Calculations on a top Hf atom (originally bonded to 5 F and 1 O) carrying 2 Cl (the surface has 2 F fewer) on a-HfO<sub>2</sub> surface, F surface density 6.7 nm⁻² (1.19 nm² supercell) with r²SCAN+rVV10 (remark: a state may be metastable; one patch of a glass that a learned potential made; the surface is metastable, as it has a lower form) yield an atoms-in-molecules (AIM) Bader charge of Hf of 2.75 e, a total ligand charge by Bader partitioning of -1.33 e, an outward relaxation of the Hf atom of 0.14 angstrom, a length of the shortest bond between Hf and a surface atom of 2.01 angstrom and a N<sub>b</sub>(Hf–surface), remaining of 5.

Calculations on a top Hf atom (originally bonded to already come out onto the surface, 6.3 Å from its site, and has 6 F) carrying 3 C2H5 (the surface has 3 F fewer) on fluorinated (-111) surface of monoclinic HfO<sub>2</sub> with 18.3 F atoms per nm² (on a reconstructed surface, cell area 1.31 nm²) with r²SCAN+rVV10 (remark: the surface has many rebuilt forms, and lower ones may exist; the surface is metastable, as it has a lower form) yield an atoms-in-molecules (AIM) Bader charge of Hf of 2.43 e, a total ligand charge by Bader partitioning of -1.57 e, an outward relaxation of the Hf atom of 0.08 angstrom, a length of the shortest bond between Hf and a surface atom of 2.25 angstrom and a N<sub>b</sub>(Hf–surface), remaining of 3.

With r²SCAN+rVV10, we obtain for a top Hf atom (originally bonded to 6 F) carrying 1 Br (the surface has 1 F fewer) on HfF<sub>4</sub> (100) (1.52 nm² supercell) an atoms-in-molecules (AIM) Bader charge of Hf of 2.79 e, an outward relaxation of the Hf atom of 0.01 angstrom, a length of the shortest bond between Hf and a surface atom of 2.00 angstrom and a N<sub>b</sub>(Hf–surface), remaining of 5.

Calculations on a top Hf atom (originally bonded to 6 F) carrying 3 CH3COO (the surface has 3 F fewer) on HfF<sub>4</sub> (100) (1.52 nm² supercell) with r²SCAN+rVV10 yield an atoms-in-molecules (AIM) Bader charge of Hf of 2.93 e, a total ligand charge by Bader partitioning of -1.93 e, an outward relaxation of the Hf atom of 0.07 angstrom, a length of the shortest bond between Hf and a surface atom of 2.07 angstrom and a N<sub>b</sub>(Hf–surface), remaining of 5.